We ran PBEsol on interstitial B at the coincidence interface of tetragonal WSi2(110) with Ti-terminated TiN(111) (one solute atom per 0.71 nm², matched at 4:9 surface cells, rotated by 0.2°, TiN strained by 1.2% and 0.4%) (remark: not checked against measurements; an idealized interface, with no sites tried inside the TiN) and found that its energy of the solute at its most stable segregation site minus that at an interstitial site in bulk WSi₂ is -2.43 eV.
When H_i at the (211) twin in C11b WSi₂ (solute coverage of one atom per 0.85 nm²) is calculated with r2SCAN (remark: not checked against measurements), the energy of the solute at its most stable segregation site minus that at an interstitial site in bulk WSi₂ is -0.81 eV.